First-principles data

## IrNiCu₂ [#99], (110) surface plane, 5.5 Å thick layer
GGA-PBEsol results
calculated band-gap energy: 0.0 eV

## Sr₂Ag [#12], (001) surface plane, 15.0 Å thick layer
GGA-PBEsol results
surface energy σ: 0.5 J/m²

## Zr₄TiN₅ [#87], neutral Zr vacancy defect, 30-atom cell, μi = μi(pure element)
BEEF-vdW results
remark: doubtful: it includes the strain energy of another functional's geometry
defect formation enthalpy ΔHf: 2.4 eV

## Nb2RuSi2 [C2/m], neutral Si-on-Nb antisite, 30-atom cell
HSE results
calculated E_LUMO − E_HOMO: 0.000 eV